Calculations on ordered Ge0.5Si0.5O2 (I41md) (under uniaxial strain of +0.5% in the [110] direction) with revPBE+D3(BJ) yield a hole conductivity effective mass (directional harmonic mean) of 1.348 m_e.
With GGA-PBEsol, we obtain for TlGaPAs (P3m1) (under uniaxial strain of +2% in the [0001] direction) a volume of 25.1 A^3/atom.
With PET-MAD-S 1.6 (machine-learned potential), we obtain for HfSnS4 (Cmmm) (at 0.5 GPa) a volume of 22.6 A^3/atom.
With GFN1-xTB (tight binding), we obtain for ordered Mo0.75W0.25S2 (P-6m2) (remark: doubtful: it relaxed to a cell whose proportions differ from the given one's by over 8%) a second-order elastic constant C13 of 12.14 GPa, a second-order elastic constant C33 of 82.51 GPa, a second-order elastic constant C44 of 7.84 GPa and a νH of 0.291.